Relaxed structures from a DFT study of SiH3SiH2SiH2 adsorbed on Si-terminated tetragonal MoSi2(112) precovered with 14.5 F per nm²

They can include metastable forms and reference structures, such as a clean host or a free molecule. Learned potentials proposed many of the starting structures, and made any amorphous part.

A slab (F18H7Mo24Si63), relaxed in rev-vdW-DF2 with the first 48 atoms held:
112
Lattice="12.8556 0 0 -3.222 9.6417 0 0 0 27.5" pbc="T T F"
Si 3.178 3.18 6
Si 9.606 3.18 6
Si -0.039 6.394 6
Si 6.389 6.394 6
Si 3.172 9.608 6
Si 9.6 9.608 6
Si 5.609 2.397 6.673
Si 12.036 2.397 6.673
Si 2.392 5.611 6.673
Si 8.82 5.611 6.673
Si -0.825 8.825 6.673
Si 5.603 8.825 6.673
Mo 1.581 1.583 7.321
Mo 8.009 1.583 7.321
Mo 4.793 4.797 7.321
Mo 11.22 4.797 7.321
Mo 1.576 8.011 7.321
Mo 8.004 8.011 7.321
Si 3.982 0.769 7.968
Si 10.41 0.769 7.968
Si 0.765 3.983 7.968
Si 7.193 3.983 7.968
Si 3.977 7.197 7.968
Si 10.404 7.197 7.968
Si 3.196 3.199 8.641
Si 9.624 3.199 8.641
Si -0.02 6.413 8.641
Si 6.407 6.413 8.641
Si 3.191 9.627 8.641
Si 9.619 9.627 8.641
Mo 5.597 2.385 9.289
Mo 12.024 2.385 9.289
Mo 2.38 5.599 9.289
Mo 8.808 5.599 9.289
Mo -0.836 8.813 9.289
Mo 5.591 8.813 9.289
Si 1.57 1.571 9.937
Si 7.997 1.571 9.937
Si 4.781 4.785 9.937
Si 11.209 4.785 9.937
Si 1.564 7.999 9.937
Si 7.992 7.999 9.937
Si 4 0.787 10.609
Si 10.428 0.787 10.609
Si 0.784 4.001 10.609
Si 7.212 4.001 10.609
Si 3.995 7.215 10.609
Si 10.423 7.215 10.609
Mo 3.19 3.186 11.231
Mo 9.595 3.176 11.225
Mo -0.034 6.406 11.229
Mo 6.388 6.385 11.22
Mo 3.181 9.611 11.202
Mo 9.595 9.609 11.236
Si 2.353 5.605 11.915
Si 5.589 8.744 11.925
Si 5.56 2.356 11.961
Si 11.971 2.378 12.036
Si -0.862 8.79 12.042
Si 8.762 5.53 12.069
Si 7.988 1.572 12.43
Si 8.022 8 12.432
Si 1.599 1.609 12.474
Si -1.61 4.848 12.477
Si 4.816 4.784 12.468
Si 1.653 8.084 12.512
Mo 4.038 0.812 13.145
Mo 10.373 0.778 13.233
Mo 0.829 4.068 13.164
Mo 4.011 7.176 13.154
Mo 7.168 3.928 13.252
Mo 10.417 7.261 13.258
Si 2.897 2.877 14.049
Si -0.442 5.985 14.317
Si 2.91 9.328 14.305
Si 8.783 9.014 14.429
Si 8.806 2.46 14.513
Si 2.315 5.791 14.518
Si 5.542 5.769 14.542
Si 5.36 9.028 14.476
Si 5.756 2.189 14.646
F 0.85 7.043 14.914
F -0.021 2.968 14.98
F 9.491 6.123 15.024
F -0.001 9.501 15.015
Si 11.395 2.13 15.053
Si 8.096 5.216 15.113
Si -1.468 8.702 15.077
F 10.439 3.541 15.226
F 0.918 0.504 15.29
F 7.071 6.622 15.36
F 2.798 2.805 15.677
F -0.828 5.485 15.803
F 2.483 8.869 15.814
F 5.108 5.205 15.994
F 8.589 8.584 15.971
F 8.565 2.065 16.062
F 2.454 5.542 16.096
F 5.518 8.796 16.064
F 11.46 1.663 16.571
F 8.21 4.773 16.635
F -1.421 8.13 16.558
Si 5.722 2.071 17.075
H 6.723 1.012 17.392
H 6.278 3.387 17.498
H 3.018 0.45 17.692
H 1.211 3.486 17.877
Si 3.765 1.588 18.296
Si 2.367 3.408 18.814
H 3.148 4.678 18.772
H 4.384 1.084 19.567
H 1.856 3.198 20.201

A slab (F18H7Mo24Si63), relaxed in rev-vdW-DF2 with the first 48 atoms held:
112
Lattice="12.8556 0 0 -3.222 9.6417 0 0 0 27.5" pbc="T T F"
Si 3.178 3.18 6
Si 9.606 3.18 6
Si -0.039 6.394 6
Si 6.389 6.394 6
Si 3.172 9.608 6
Si 9.6 9.608 6
Si 5.609 2.397 6.673
Si 12.036 2.397 6.673
Si 2.392 5.611 6.673
Si 8.82 5.611 6.673
Si -0.825 8.825 6.673
Si 5.603 8.825 6.673
Mo 1.581 1.583 7.321
Mo 8.009 1.583 7.321
Mo 4.793 4.797 7.321
Mo 11.22 4.797 7.321
Mo 1.576 8.011 7.321
Mo 8.004 8.011 7.321
Si 3.982 0.769 7.968
Si 10.41 0.769 7.968
Si 0.765 3.983 7.968
Si 7.193 3.983 7.968
Si 3.977 7.197 7.968
Si 10.404 7.197 7.968
Si 3.196 3.199 8.641
Si 9.624 3.199 8.641
Si -0.02 6.413 8.641
Si 6.407 6.413 8.641
Si 3.191 9.627 8.641
Si 9.619 9.627 8.641
Mo 5.597 2.385 9.289
Mo 12.024 2.385 9.289
Mo 2.38 5.599 9.289
Mo 8.808 5.599 9.289
Mo -0.836 8.813 9.289
Mo 5.591 8.813 9.289
Si 1.57 1.571 9.937
Si 7.997 1.571 9.937
Si 4.781 4.785 9.937
Si 11.209 4.785 9.937
Si 1.564 7.999 9.937
Si 7.992 7.999 9.937
Si 4 0.787 10.609
Si 10.428 0.787 10.609
Si 0.784 4.001 10.609
Si 7.212 4.001 10.609
Si 3.995 7.215 10.609
Si 10.423 7.215 10.609
Mo 3.185 3.18 11.207
Mo 9.595 3.172 11.241
Mo 6.385 6.378 11.224
Mo 9.592 9.614 11.242
Mo -0.025 6.41 11.29
Mo 3.186 9.608 11.276
Si 5.57 2.358 11.884
Si 2.357 5.562 11.966
Si 8.766 5.564 12.024
Si 5.602 8.721 12.02
Si -0.9 8.867 12.013
Si 11.992 2.35 12.051
Si 8.014 1.559 12.436
Si 4.776 4.773 12.42
Si 1.64 1.651 12.517
Si 11.219 4.792 12.483
Si 1.551 7.984 12.476
Si 8.021 8.015 12.456
Mo 4.046 0.812 13.142
Mo 0.805 4.018 13.14
Mo 7.159 3.976 13.223
Mo 3.99 7.148 13.225
Mo -2.407 7.258 13.206
Mo 10.4 0.822 13.262
Si 2.885 9.353 13.826
Si -0.199 6.167 13.887
Si 2.975 2.974 14.242
Si 9.049 9.15 14.295
Si 8.776 2.55 14.417
Si 5.405 2.637 14.486
Si 5.64 5.675 14.473
Si 2.627 5.345 14.63
F 0.026 3.003 15.026
F 9.603 6.12 14.993
Si -1.341 8.612 15.034
F 0.907 0.458 15.076
Si 11.389 2.255 15.068
Si 8.171 5.276 15.051
F 6.183 9.293 15.074
F 0.055 9.51 15.062
F 7.214 6.709 15.219
F 0.435 6.947 15.239
Si 4.838 8.328 15.197
F 10.586 3.707 15.293
F 6.975 0.056 15.507
F 2.567 2.447 15.745
F 8.664 8.694 15.803
F 8.559 2.125 15.958
F 5.375 5.251 16.014
F 5.507 2.371 16.072
F 11.41 1.69 16.558
F 8.213 4.828 16.576
F -1.476 8.232 16.57
F 4.95 7.854 16.708
Si 2.424 5.399 17.033
H -1.817 5.608 17.006
H 2.336 6.87 17.308
H 3.711 4.894 17.585
H 0.688 2.814 17.746
Si 0.767 4.222 18.224
Si -1.32 5.273 18.366
H 10.554 4.371 19.037
H -1.169 6.532 19.15
H 1.371 4.205 19.596

A slab (F18H7Mo24Si63), relaxed in rev-vdW-DF2 with the first 48 atoms held:
112
Lattice="12.8556 0 0 -3.222 9.6417 0 0 0 27.5" pbc="T T F"
Si 3.178 3.18 6
Si 9.606 3.18 6
Si -0.039 6.394 6
Si 6.389 6.394 6
Si 3.172 9.608 6
Si 9.6 9.608 6
Si 5.609 2.397 6.673
Si 12.036 2.397 6.673
Si 2.392 5.611 6.673
Si 8.82 5.611 6.673
Si -0.825 8.825 6.673
Si 5.603 8.825 6.673
Mo 1.581 1.583 7.321
Mo 8.009 1.583 7.321
Mo 4.793 4.797 7.321
Mo 11.22 4.797 7.321
Mo 1.576 8.011 7.321
Mo 8.004 8.011 7.321
Si 3.982 0.769 7.968
Si 10.41 0.769 7.968
Si 0.765 3.983 7.968
Si 7.193 3.983 7.968
Si 3.977 7.197 7.968
Si 10.404 7.197 7.968
Si 3.196 3.199 8.641
Si 9.624 3.199 8.641
Si -0.02 6.413 8.641
Si 6.407 6.413 8.641
Si 3.191 9.627 8.641
Si 9.619 9.627 8.641
Mo 5.597 2.385 9.289
Mo 12.024 2.385 9.289
Mo 2.38 5.599 9.289
Mo 8.808 5.599 9.289
Mo -0.836 8.813 9.289
Mo 5.591 8.813 9.289
Si 1.57 1.571 9.937
Si 7.997 1.571 9.937
Si 4.781 4.785 9.937
Si 11.209 4.785 9.937
Si 1.564 7.999 9.937
Si 7.992 7.999 9.937
Si 4 0.787 10.609
Si 10.428 0.787 10.609
Si 0.784 4.001 10.609
Si 7.212 4.001 10.609
Si 3.995 7.215 10.609
Si 10.423 7.215 10.609
Mo 3.187 3.181 11.2
Mo 9.603 3.183 11.239
Mo -0.029 6.397 11.224
Mo 6.38 6.392 11.22
Mo 3.172 9.597 11.225
Mo 9.606 9.62 11.23
Si 2.345 5.574 11.887
Si -0.865 8.813 11.92
Si 5.585 2.312 12.012
Si 12.001 2.363 12.038
Si 8.743 5.587 12.048
Si 5.551 8.753 12.06
Si 8.027 1.589 12.444
Si 4.794 4.768 12.405
Si 1.658 1.655 12.511
Si 11.24 4.827 12.472
Si 1.593 7.996 12.464
Si 8.031 8.062 12.48
Mo 4.002 0.728 13.152
Mo 0.83 4.046 13.151
Mo 3.954 7.126 13.231
Mo -2.389 7.277 13.169
Mo 10.432 0.829 13.261
Mo 7.151 3.996 13.253
Si -0.373 6.06 14.117
Si 2.946 2.894 14.277
Si 9.211 9.204 14.323
Si 8.811 2.605 14.444
Si 2.483 5.5 14.478
Si 5.5 5.596 14.535
Si -0.888 8.981 14.527
Si 2.35 8.994 14.521
Si 5.324 2.588 14.658
F 0.872 0.612 14.934
F -0.007 3.093 15.004
F 9.595 6.194 14.978
F 6.306 9.302 15.023
Si 11.406 2.261 15.081
Si 8.141 5.377 15.075
Si 4.908 8.4 15.078
F 7.135 0.212 15.208
F 10.517 3.693 15.262
F 7.206 6.759 15.308
F -0.482 5.918 15.727
F 2.414 2.573 15.792
F 8.82 8.707 15.808
F 8.607 2.143 15.979
F 1.969 8.466 15.998
F 5.193 5.306 16.097
F 2.361 5.537 16.08
F -0.744 8.699 16.099
F 11.469 1.741 16.58
F 8.26 4.869 16.579
F 4.924 8.012 16.618
Si 5.485 2.359 17.07
H 6.249 1.088 17.25
H 6.362 3.473 17.52
H 1.027 3.96 17.945
H 2.85 0.886 18.031
Si 3.595 2.108 18.453
Si 2.169 3.92 18.9
H 2.926 5.204 18.862
H 4.325 1.773 19.724
H 1.639 3.712 20.281

A slab (F18H7Mo24Si63), relaxed in rev-vdW-DF2 with the first 48 atoms held:
112
Lattice="12.8556 0 0 -3.222 9.6417 0 0 0 27.5" pbc="T T F"
Si 3.178 3.18 6
Si 9.606 3.18 6
Si -0.039 6.394 6
Si 6.389 6.394 6
Si 3.172 9.608 6
Si 9.6 9.608 6
Si 5.609 2.397 6.673
Si 12.036 2.397 6.673
Si 2.392 5.611 6.673
Si 8.82 5.611 6.673
Si -0.825 8.825 6.673
Si 5.603 8.825 6.673
Mo 1.581 1.583 7.321
Mo 8.009 1.583 7.321
Mo 4.793 4.797 7.321
Mo 11.22 4.797 7.321
Mo 1.576 8.011 7.321
Mo 8.004 8.011 7.321
Si 3.982 0.769 7.968
Si 10.41 0.769 7.968
Si 0.765 3.983 7.968
Si 7.193 3.983 7.968
Si 3.977 7.197 7.968
Si 10.404 7.197 7.968
Si 3.196 3.199 8.641
Si 9.624 3.199 8.641
Si -0.02 6.413 8.641
Si 6.407 6.413 8.641
Si 3.191 9.627 8.641
Si 9.619 9.627 8.641
Mo 5.597 2.385 9.289
Mo 12.024 2.385 9.289
Mo 2.38 5.599 9.289
Mo 8.808 5.599 9.289
Mo -0.836 8.813 9.289
Mo 5.591 8.813 9.289
Si 1.57 1.571 9.937
Si 7.997 1.571 9.937
Si 4.781 4.785 9.937
Si 11.209 4.785 9.937
Si 1.564 7.999 9.937
Si 7.992 7.999 9.937
Si 4 0.787 10.609
Si 10.428 0.787 10.609
Si 0.784 4.001 10.609
Si 7.212 4.001 10.609
Si 3.995 7.215 10.609
Si 10.423 7.215 10.609
Mo 3.191 3.186 11.231
Mo 9.596 3.176 11.225
Mo -0.034 6.406 11.228
Mo 6.388 6.385 11.22
Mo 3.181 9.611 11.202
Mo 9.595 9.61 11.236
Si 2.353 5.605 11.915
Si 5.589 8.743 11.926
Si 5.559 2.356 11.961
Si 11.971 2.378 12.036
Si -0.862 8.789 12.042
Si 8.762 5.53 12.069
Si 7.988 1.572 12.426
Si 8.022 8.001 12.432
Si 1.599 1.609 12.474
Si -1.61 4.849 12.478
Si 4.817 4.784 12.469
Si 1.654 8.083 12.511
Mo 4.038 0.811 13.145
Mo 10.372 0.779 13.233
Mo 0.829 4.068 13.164
Mo 4.011 7.175 13.154
Mo 7.168 3.926 13.252
Mo 10.417 7.26 13.258
Si 2.897 2.877 14.051
Si -0.443 5.984 14.32
Si 2.911 9.326 14.305
Si 8.783 9.016 14.43
Si 8.798 2.451 14.514
Si 2.316 5.789 14.518
Si 5.543 5.771 14.543
Si 5.36 9.027 14.477
Si 5.756 2.186 14.646
F 0.849 7.043 14.914
F -0.02 2.965 14.981
F 9.489 6.122 15.025
F -0.002 9.501 15.015
Si 11.391 2.134 15.055
Si 8.096 5.213 15.113
Si -1.467 8.7 15.078
F 10.443 3.545 15.231
F 0.915 0.5 15.292
F 7.067 6.62 15.36
F 2.793 2.801 15.678
F -0.827 5.485 15.807
F 2.483 8.869 15.815
F 5.105 5.203 15.992
F 8.586 8.583 15.97
F 8.565 2.066 16.067
F 2.455 5.54 16.096
F 5.517 8.796 16.065
F 11.459 1.662 16.571
F 8.209 4.774 16.637
F -1.421 8.128 16.559
Si 5.72 2.072 17.076
H 6.72 1.015 17.398
H 6.273 3.39 17.497
H 3.009 0.461 17.68
H 1.208 3.497 17.877
Si 3.759 1.593 18.292
Si 2.368 3.42 18.808
H 3.152 4.687 18.759
H 4.37 1.081 19.564
H 1.863 3.216 20.199

A slab (F18Mo24Si60), relaxed in rev-vdW-DF2 with the first 48 atoms held:
102
Lattice="12.8556 0 0 -3.222 9.6417 0 0 0 27.5" pbc="T T F"
Si 3.178 3.18 6
Si 9.606 3.18 6
Si -0.039 6.394 6
Si 6.389 6.394 6
Si 3.172 9.608 6
Si 9.6 9.608 6
Si 5.609 2.397 6.673
Si 12.036 2.397 6.673
Si 2.392 5.611 6.673
Si 8.82 5.611 6.673
Si -0.825 8.825 6.673
Si 5.603 8.825 6.673
Mo 1.581 1.583 7.321
Mo 8.009 1.583 7.321
Mo 4.793 4.797 7.321
Mo 11.22 4.797 7.321
Mo 1.576 8.011 7.321
Mo 8.004 8.011 7.321
Si 3.982 0.769 7.968
Si 10.41 0.769 7.968
Si 0.765 3.983 7.968
Si 7.193 3.983 7.968
Si 3.977 7.197 7.968
Si 10.404 7.197 7.968
Si 3.196 3.199 8.641
Si 9.624 3.199 8.641
Si -0.02 6.413 8.641
Si 6.407 6.413 8.641
Si 3.191 9.627 8.641
Si 9.619 9.627 8.641
Mo 5.597 2.385 9.289
Mo 12.024 2.385 9.289
Mo 2.38 5.599 9.289
Mo 8.808 5.599 9.289
Mo -0.836 8.813 9.289
Mo 5.591 8.813 9.289
Si 1.57 1.571 9.937
Si 7.997 1.571 9.937
Si 4.781 4.785 9.937
Si 11.209 4.785 9.937
Si 1.564 7.999 9.937
Si 7.992 7.999 9.937
Si 4 0.787 10.609
Si 10.428 0.787 10.609
Si 0.784 4.001 10.609
Si 7.212 4.001 10.609
Si 3.995 7.215 10.609
Si 10.423 7.215 10.609
Mo 3.189 3.179 11.229
Mo 9.593 3.173 11.248
Mo 6.381 6.38 11.23
Mo -0.022 6.412 11.301
Mo 3.188 9.604 11.276
Mo 9.592 9.61 11.251
Si 2.342 5.597 11.839
Si 5.573 2.357 11.878
Si 11.986 2.345 12.036
Si 8.768 5.562 12.025
Si 5.614 8.731 11.997
Si -0.899 8.86 12.011
Si 8.012 1.553 12.444
Si 4.815 4.76 12.432
Si 1.627 1.633 12.521
Si 11.215 4.794 12.494
Si 1.55 7.994 12.496
Si 8.018 8.005 12.463
Mo 0.799 4.009 13.128
Mo 4.046 0.808 13.151
Mo 7.16 3.974 13.245
Mo 4.005 7.164 13.24
Mo -2.4 7.253 13.213
Mo 10.405 0.828 13.271
Si 2.913 9.382 13.811
Si -0.197 6.152 13.916
Si 2.743 5.254 14.205
Si 2.977 2.903 14.252
Si 9.045 9.137 14.291
Si 8.779 2.526 14.423
Si 5.448 2.594 14.493
Si 5.658 5.684 14.527
F 0.039 2.996 15.01
F 9.583 6.123 15.027
F 0.941 0.435 15.146
Si 11.398 2.265 15.1
Si 8.188 5.229 15.086
Si -1.355 8.593 15.056
F 6.185 9.293 15.107
F 0.075 9.439 15.072
Si 4.833 8.346 15.239
F 7.149 6.637 15.314
F 0.485 6.779 15.298
F 10.619 3.717 15.362
F 6.967 0.032 15.57
F 2.563 2.538 15.787
F 8.651 8.664 15.792
F 8.565 2.105 15.966
F 5.197 5.212 16.009
F 5.517 2.348 16.081
F 11.465 1.672 16.575
F 8.23 4.778 16.608
F -1.471 8.128 16.568
F 4.943 7.825 16.733
